Computed values

1. tetragonal RuGa in #123, neutral vacancy on the ruthenium sublattice (V_Ru), under -1.5% of biaxial strain in the (001) plane, 32-atom cell, Ga-rich: SOGGA11 (remark: doubtful: it includes the strain energy of another functional's geometry) ΔEf -0.43 eV
2. CaMg5Y4 in P4/mmm, (101) surface, 11.1 Å film: SOGGA work function 3.11 eV
3. rhombohedral elemental iron in #166, (0001) surface, 19.3 Å film: HSE06 electronic DOS in a window of about ±0.2 eV centered on the Fermi energy 0.829 states/eV per atom
4. tetragonal Zr2AuAg in #99, (110) surface, 4.9 Å film: r²SCAN surface energy 1.54 J/m^2
5. orthorhombic NpAl4 in #74, (100) surface, 6.6 Å film: SOGGA (remark: not the ground state; doubtful: the run may have ended in a false, metastable or unconverged electronic or spin state) magnetization M 0.59 μB/atom
6. La2Pd3AgP4 in P-4m2: PET-MAD-S 1.6 (machine-learned potential) bulk modulus 107 GPa
7. tetragonal SrLaAl2O6 in #123: r²SCAN atomic volume 10.9 Å³ per atom
8. β-indium(II) selenide, gallium on the indium site (Ga_In), 1 in 16: PET-OMat-S+D3(BJ) (machine-learned potential) energy of substitution -0.03 eV
9. orthorhombic La2OSe2 in #36, (110) surface, 16.1 Å film: PBEsol electron affinity (EA) 3.59 eV
10. cubic calcium fluoride hydride in #216: r²SCAN+rVV10 threshold energy for strong absorption (10 per micrometer) 5.465 eV, optical reflectivity at a wavelength of 589 nm 6.437 %, refractive index at a wavelength of 589 nm 1.680, Im(ñ) at 589 nm 0.000, refractive index at a wavelength of 193 nm 1.602, Im(ñ) at 193 nm 0.721
11. NbMo4 in Fmmm, (010) surface, 6.7 Å film: HISS electronic DOS in a window of about ±0.2 eV centered on the Fermi energy 0.657 states/eV per atom
12. trigonal FrRb2Br3 in #164: HSE06 calculated VBM–CBM gap 5.17 eV
13. half-Heusler TiPtGe, beryllium on the platinum site (Be_Pt), 1 in 8: TM (remark: doubtful: the moment doesn't fit the electron count, so bands are partly filled on this k-mesh) net μ_spin per cell 1.474 Bohr magnetons, highest spin moment of any atom 0.200 Bohr magnetons
14. tetragonal americium(III) oxychloride in #129, (100) surface, 5.9 Å film: PBEsol+U VBM depth below vacuum 4.71 eV
15. monoclinic Ca2Cr3O8 in #12: PBEsol magnetization M 0.46 μB/atom
16. Fe6PtPdNi2 in P4mm: HSE06 electronic DOS in a window of about ±0.2 eV centered on the Fermi energy 0.308 states/eV per atom, spin polarisation near the Fermi level -31.28 %, highest spin moment of any atom 3.501 Bohr magnetons
17. HfZr4CN4 in I4mm, Pb substituting for Zr (site 3 of 4), 1 in 20: r²SCAN energy of substitution 7.02 eV
18. triclinic Nb2Mo2S5Se3 in #1, tellurium on the selenium site (Te_Se) (site 1 of 3), 1 in 6: LDA electronic DOS in a window of about ±0.4 eV centered on the Fermi energy 0.597 states/eV per atom
19. tetragonal ZrTa4C5 in #139: SCAN+rVV10 electronic DOS in a window of about ±0.4 eV centered on the Fermi energy 0.285 states/eV per atom
20. monoclinic In7GaAs6Sb2 in #6, tin on the indium site (Sn_In) (site 6 of 7), 1 in 14: vdW-DF2 (remark: doubtful: it includes the strain energy of another functional's geometry) energy of substitution 0.45 eV
21. orthorhombic Ti5NbAl6 in #71, (001) surface, 5.9 Å film: PBEsol surface energy 1.85 J/m^2
22. Au2InSn, (100) film, about 8 Å thick ({11-20} on the underlying hexagonal axes), with Bi for the outermost In: HSE06 electronic DOS in a window of about ±0.2 eV centered on the Fermi energy 0.325 states/eV per atom
23. Y2HfP3 in C2/m: r²SCAN atomic volume 20.9 Å³ per atom
24. triclinic HfZr2Se2Te4 in #1: r²SCAN+D3(BJ) electronic DOS in a window of about ±0.4 eV centered on the Fermi energy 0.201 states/eV per atom
25. monoclinic Ge5Si in #4: HSE12 calculated smallest direct gap 1.367 eV
26. monoclinic Ca2W2N5 in #12, (001) surface, 11.4 Å film: r²SCAN+SOC (remark: doubtful: it includes the strain energy of another functional's geometry) surface energy 0.82 J/m^2
27. tetragonal LaGa3Al in #107: PET-OMAD-S (machine-learned potential) (remark: doubtful: it relaxed to a cell whose proportions differ from the given one's by over 8%) formation energy per atom -0.40 eV atom⁻¹
28. PtPdSe4 in C2/m, sheet, 1 layer: OFR2 electron affinity (EA) 4.76 eV
29. ZrGa2Al3 in C2/c: HSE12s calculated VBM–CBM gap 0.00 eV
30. Ti4CrN5 in I4/mmm, (001) surface, 10.4 Å film: HSE06 (remark: not the ground state; doubtful: it includes the strain energy of another functional's geometry) surface energy 1.63 J/m^2
31. orthorhombic diyttrium tritelluride in #70, (001) surface, 19.3 Å film: HSE06 surface energy 0.37 J/m^2
32. monoclinic La2Zr2GeO9 in #12, neutral zirconium on the lanthanum site (Zr_La) (14-fold site), 28-atom cell, from the pure elements: LDA (remark: doubtful: it includes the strain energy of another functional's geometry) ΔEf 3.27 eV